Simulation summary

According to PBEsol ΔSCF on r2SCAN geometries, a nearest-neighbor La$_\text{Hf}$–Ta$_\text{Hf}$ pair in ordered Hf$_{0.5}$Zr$_{0.5}$O$_2$ [#7] (polar orthorhombic phase, Hf and Zr in alternate (001) planes, charge -2, atom: O with 1 Ta at 2.06 Å, 2 Zr at 2.09 to 2.33 Å, 1 La at 2.29 Å and 2 O at 2.36 to 2.40 Å, 2.1 Å from the defect) (remark: such values missed their lab check; the ground state's spin is unsure) has an O 1s BE shift referenced to the same crystallographic site in the pristine host of -0.11 eV and an O 1s BE shift referenced to the mean over O sites in the pristine host of -0.34 eV. At the optB88-vdW//rev-vdW-DF2 level, the step AlH$_3$I* + Cu* -> AlH$_2$I* + CuH* over Al/Cu-terminated θ CuAl$_2$(101) (remark: this method puts whole depositions too far uphill) shows a ΔE$_{rxn}$ (species adsorbed separately) of -0.14 eV. At the HSE06-D3(BJ)//r2SCAN+rVV10 level, the etch step (*N)2(*NH)Hf(NH2) + HCl(g) → (*N)2(*NH)HfCl + NH3(g) (HCl replacing NH2; Hf in place of the reacting Si atom; the site also has a dative bond to *NH) on β-Si$_3$N$_4$(0001) surface with 6.0 NH$_2$ groups and 6.0 NH groups per nm² (computational cell spanning 1.50 nm² in the surface plane) shows a calculated energy gap E$_g$ of the thin slab with its surface states prior to the reaction of 4.13 eV, a pre-reaction highest occupied energy level of the slab with respect to vacuum of -4.86 eV, a slab conduction band minimum (CBM) including surface states, relative to vacuum, before reaction of -0.73 eV, a calculated band gap E$_g$ of the thin slab after reaction (surface states included, any gas-phase product removed) of 4.47 eV, an E$_{HOMO}$ of the reacted slab (E$_{vac}$ = 0, any gas product removed) of -5.33 eV and a slab LUMO energy vs. vacuum after reaction, with any gas-phase product removed of -0.86 eV. According to rev-vdW-DF2, the band of the symmetric Ru-C stretch of CH bonded to two C and Ru (one mode per cell) at the reacting site after the step O-H* + Ru(EtCp)2 → O-Ru(EtCp)* + EtCpH on hydroxylated α-Al$_2$O$_3$(0001) surface with 15.3 bridging OH groups per nm² (cell covering 1.4 square nanometres) (remark: such values missed their lab check in r2SCAN+rVV10; the product may have lower forms; less sure, as it couples to atoms that were held) has a ν̃_harm of 426 cm⁻¹. At the r2SCAN-D4//ωB97X-D3(BJ) level, the gas-phase dissociative ionization e⁻ + Zr(NMe2)3(SMe) → Zr(NMe2)2(SMe) + NMe2⁺ (rearranged) + 2 e⁻ (remark: not checked against measurements) shows a thermochemical threshold at 0 K of 9.59 eV. At the CCSD(T)//ωB97X-D3(BJ) level, the gas-phase dissociative electron attachment e⁻ + PCl2(OSiMe3) → PCl2⁻ + OSiMe3 (remark: not checked against measurements) shows a thermochemical threshold at 0 K of 2.86 eV. At the RPBE level, Ru at the coincidence interface of Mo(110) with Ru(0001) (A = 1.05 nm² per solute, coincidence lattice of 15:16 surface meshes, azimuthal rotation 24.7°, Ru strained by 3% and 0.9%) (remark: the same calculation in r2SCAN missed its lab check; an idealized interface, with no sites tried inside the Ru) shows a solute-induced change in the work of separation per solute atom in the Rice-Wang model, solute on the Mo side after fracture (negative = embrittling) of -0.19 eV. According to DFT (PBEsol), the band of the scissor of SiH2 bonded to Cl and Ge (one mode per cell) at the reacting site after the step SiH3Cl(g) → SiH2Cl* + H* (at the two atoms of one dimer (bare Si and bare Ge)) on pristine Si(001)(2×1) (cell covering 2.4 square nanometres) (remark: not checked against measurements; the product may have lower forms) has a surface-normal component of the infrared intensity per cell of 27 km/mol.